Computed values

Q: What does EV93 give for Cd2HgSe2Te in Imm2?
A: The electron effective mass is 0.06 electron masses.

Task: estimate the AK13 result for Ag2ScAlO4 in P2/m (m/n superlattice, m = 1, n = 1).
Answer: electron effective mass 0.60 electron masses

Task: estimate the BEEF-vdW result for Sr2SiGeO6 in Pmma (2 + 2 superlattice).
Answer: electron effective mass 0.21 electron masses

Task: estimate the LDA result for CaSn2S3 in P-3m1 (remark: doubtful: the gap is so narrow that the bands may be inverted).
Answer: electron effective mass 0.17 electron masses

Task: estimate the PBEsol result for K2AlInSb2 in Cm (1 + 1 superlattice).
Answer: electron effective mass 0.17 electron masses

Q: What does HSE06 give for YLuBi2O8 in P-1 (m/n superlattice, m = 2, n = 2) (remark: doubtful: the cell may not be fully relaxed)?
A: The electron effective mass is 0.35 electron masses.

Task: estimate the r²SCAN result for KInO2 in P63/mmc.
Answer: electron effective mass 0.33 electron masses

Task: estimate the r²SCAN result for LiAuSe in Cmcm.
Answer: electron effective mass 0.41 electron masses

Q: What does r²SCAN give for magnesium cyanamide in R-3m?
A: The electron effective mass is 0.94 electron masses.

Task: estimate the r²SCAN result for ZrSnO4 in P-421m (m/n superlattice, m = 2, n = 2).
Answer: electron effective mass 0.73 electron masses

Task: estimate the vdW-DF-C09 result for MgCdHg2Se4 in Pmm2 (remark: doubtful: the gap is so narrow that the bands may be inverted).
Answer: electron effective mass 0.03 electron masses

Task: estimate the HISS+SOC result for Ba2Sr2AgAuO4F2 in Cm (m/n superlattice, m = 2, n = 2) (remark: doubtful).
Answer: electron effective mass 0.81 electron masses

In the lab, SiC (F-43m) shows an electron mass of 0.31 m_e (zincblende).
Q: What does GLLB-SC give for 3C-silicon carbide in F-43m?
A: The electron effective mass is 0.30 electron masses.

Task: estimate the PBEsol+D3(BJ) result for B2SbP in Pmc21 (remark: doubtful: the gap is so narrow that the bands may be inverted).
Answer: electron effective mass 0.28 electron masses

Task: estimate the PBEsol result for CaMg2Se3 in P-3m1.
Answer: electron effective mass 0.39 electron masses

Q: What does PBEsol give for LiIn2AsS2 in I-4m2?
A: The electron effective mass is 0.10 electron masses.

Task: estimate the r2SCAN+D3(BJ) result for UAs2O6 in C2/m (remark: doubtful).
Answer: electron effective mass 6.40 electron masses

Task: estimate the HSE06 result for Mg2Hg4S4TeSe in Cm.
Answer: electron effective mass 0.12 electron masses

Task: estimate the r²SCAN result for delafossite CuInO2 in R-3m.
Answer: electron effective mass 0.51 electron masses

Task: estimate the r2SCAN+D3(BJ) result for ordered Si0.5Ge0.5S2 in P-3m1 (m/n superlattice, m = 1, n = 1).
Answer: electron effective mass 0.41 electron masses

Task: estimate the r²SCAN result for Sc3InSe6 in R3.
Answer: electron effective mass 0.79 electron masses

Task: estimate the AM05 result for IrSnS in P21/c.
Answer: electron effective mass 1.69 electron masses

Task: estimate the r²SCAN result for Cs2BiSbS4 in R3m (m/n superlattice, m = 1, n = 1).
Answer: electron effective mass 0.27 electron masses

Q: What does TASK give for CaPbP2 in I-42d (remark: doubtful)?
A: The electron effective mass is 0.75 electron masses.